compound; space group; functional; Tc (aniso. Eliashberg) [K]
MgNbB4; P6/mmm; anisotropic Eliashberg theory in PBEsol; 3.4